DFT results

Formula  Symmetry  System  Functional  Remark  Result
W4Cr  R-3m  -3% biaxial strain in the (11-20) plane, other dimensions held  PET-OMat-S (machine-learned potential)  -  E(ε) − E(0) 59.93 meV atom⁻¹; average in-plane stress (tensile positive) -22.64 GPa
Ga4PAsSb2  Cm  -0.8% biaxial strain in the (001) plane  optB88-vdW  -  E(ε) − E(0) 1.137 meV atom⁻¹; average in-plane stress (tensile positive) -0.857 GPa
orthorhombic Pb2SnSSe2  Immm  -0.75% uniaxial strain along [100]  PBE  -  E(ε) − E(0) 0.318 meV atom⁻¹; longitudinal stress in uniaxial tension (+) or compression (−) -0.408 GPa
Mg2GeSiO6  R3  +3% shear strain between [11-20] and [0001]  PBE  -  E(ε) − E(0) 2.291 meV atom⁻¹; τ_shear 2.551 GPa
trigonal Cd2STe  P3m1  +1.5% biaxial strain in the (0001) plane  PBE+D4  -  E(ε) − E(0) 2.877 meV atom⁻¹; average in-plane stress (tensile positive) 1.083 GPa
hexagonal V2SiN2S2  P-6m2  -2.4% biaxial strain in the (0001) plane, other dimensions held  PBEsol  -  E(ε) − E(0) 24.24 meV atom⁻¹; average in-plane stress (tensile positive) -15.04 GPa
AlSb  -  -3% uniaxial strain along [111], other dimensions held  PBE  -  E(ε) − E(0) 8.717 meV atom⁻¹; longitudinal stress in uniaxial tension (+) or compression (−) -3.090 GPa
FeB-type HfSi  Pnma  -3% biaxial strain in the (001) plane, other dimensions held  PET-MAD-S 1.6 (machine-learned potential)  -  E(ε) − E(0) 35.63 meV atom⁻¹; average in-plane stress (tensile positive) -12.18 GPa
Sr2ZrSnO6  P4/m  +2% biaxial strain in the (001) plane  MACE-MPA-0+D3(BJ) (machine-learned potential)  -  E(ε) − E(0) 9.102 meV atom⁻¹; average in-plane stress (tensile positive) 5.118 GPa
tetragonal Sr2TiSnO6  I4/m  -0.8% uniaxial strain along [001]  rigid-ion Morse (force field)  doubtful  E(ε) − E(0) 0.526 meV atom⁻¹; longitudinal stress in uniaxial tension (+) or compression (−) -1.665 GPa
monoclinic Zr6CN5  P2/m  +3.6% uniaxial strain along [100]  PET-OMat-S (machine-learned potential)  -  E(ε) − E(0) 15.51 meV atom⁻¹; longitudinal stress in uniaxial tension (+) or compression (−) 11.25 GPa
tetragonal W3MoO12  I4mm  -1% biaxial strain in the (001) plane  PBEsol  -  E(ε) − E(0) 4.122 meV atom⁻¹; average in-plane stress (tensile positive) -4.444 GPa
tetragonal CoNi  P4/mmm  +0.75% biaxial strain in the (001) plane  MACE-MPA-0 (machine-learned potential)  -  E(ε) − E(0) 1.014 meV atom⁻¹; average in-plane stress (tensile positive) 1.927 GPa
triclinic YW6P4Cl4  P-1  -1.6% uniaxial strain along [010]  PET-MAD-S 1.6 (machine-learned potential)  -  E(ε) − E(0) 2.132 meV atom⁻¹; longitudinal stress in uniaxial tension (+) or compression (−) -2.362 GPa
monoclinic K6Si2O7  P2_1/c  +1.5% biaxial strain in the (100) plane  PBE  -  E(ε) − E(0) 1.639 meV atom⁻¹; average in-plane stress (tensile positive) 1.111 GPa
Al2PAs  R3m  +2.4% biaxial strain in the (0001) plane  PET-OMat-S+D3(BJ) (machine-learned potential)  -  E(ε) − E(0) 13.09 meV atom⁻¹; average in-plane stress (tensile positive) 3.935 GPa
wurtzite GaAs  -  -2% biaxial strain in the (10-10) plane  PBEsol  -  E(ε) − E(0) 8.842 meV atom⁻¹; average in-plane stress (tensile positive) -3.208 GPa
tetragonal Ba3ZrTi2O9  P4/mmm  +1.5% shear strain between [100] and [001]  PET-OMat-S (machine-learned potential)  -  E(ε) − E(0) 1.004 meV atom⁻¹; τ_shear 1.549 GPa
orthorhombic Ta2O5  Pmmn  +0.75% biaxial strain in the (001) plane  PET-OMat-S (machine-learned potential)  -  E(ε) − E(0) 2.578 meV atom⁻¹; average in-plane stress (tensile positive) 3.921 GPa
YAgO2  P63/mmc  +2.4% biaxial strain in the (0001) plane  PET-OMAD-S+D3(BJ) (machine-learned potential)  -  E(ε) − E(0) 10.66 meV atom⁻¹; average in-plane stress (tensile positive) 4.308 GPa
trigonal Ga5AlN6  P3m1  -1.2% biaxial strain in the (10-10) plane  SevenNet-0 (machine-learned potential)  -  E(ε) − E(0) 3.504 meV atom⁻¹; average in-plane stress (tensile positive) -4.091 GPa
LuTaS2Se2  -  freestanding sheet, +1% biaxial strain in its plane  SevenNet-0 (machine-learned potential)  -  E(ε) − E(0) 1.487 meV atom⁻¹; average in-plane stress σ2D (+ tensile, − compressive) 0.569 N/m
InAlO3  R3c  +3% biaxial strain in the (11-20) plane  PBE+D3  -  E(ε) − E(0) 16.66 meV atom⁻¹; average in-plane stress (tensile positive) 8.406 GPa
trigonal ZnCd5Te6  P31m  +1% biaxial strain in the (0001) plane  Stillinger-Weber (force field)  -  E(ε) − E(0) 1.700 meV atom⁻¹; average in-plane stress (tensile positive) 0.816 GPa
hexagonal CdZnSe2  P6_3mc  -1.5% biaxial strain in the (0001) plane  Stillinger-Weber (force field)  -  E(ε) − E(0) 4.652 meV atom⁻¹; average in-plane stress (tensile positive) -1.997 GPa
MoSeTe  -  freestanding sheet, -0.75% uniaxial strain in its plane, at right angles to a shortest lattice vector  Stillinger-Weber (force field)  -  E(ε) − E(0) 0.535 meV atom⁻¹; uniaxial stress (tension positive) -0.670 N/m
Mo4S5Te3  Pm  +3% uniaxial strain along [010], other dimensions held  PET-MAD-S 1.6+D3(BJ) (machine-learned potential)  -  E(ε) − E(0) 9.320 meV atom⁻¹; longitudinal stress in uniaxial tension (+) or compression (−) 4.711 GPa
trigonal TiNb3Al2C2  P3m1  +1.2% biaxial strain in the (0001) plane  PBEsol  doubtful  E(ε) − E(0) 3.827 meV atom⁻¹
2H delafossite AgAlO2  -  +1% biaxial strain in the (0001) plane  CHGNet 0.3.0 (machine-learned potential)  -  E(ε) − E(0) 1.777 meV atom⁻¹; average in-plane stress (tensile positive) 2.607 GPa
cubic NiO  -  -2.4% biaxial strain in the (001) plane  MACE-MPA-0 (machine-learned potential)  -  E(ε) − E(0) 14.16 meV atom⁻¹; average in-plane stress (tensile positive) -10.27 GPa
orthorhombic CdZnSeTe  Pmm2  -2.4% biaxial strain in the (100) plane  SevenNet-l3i5+D3(BJ) (machine-learned potential)  -  E(ε) − E(0) 8.064 meV atom⁻¹; average in-plane stress (tensile positive) -1.889 GPa
SrMn2BiO6  I4mm  -3.6% uniaxial strain along [100]  MACE-MPA-0 (machine-learned potential)  -  E(ε) − E(0) 9.560 meV atom⁻¹; longitudinal stress in uniaxial tension (+) or compression (−) -6.749 GPa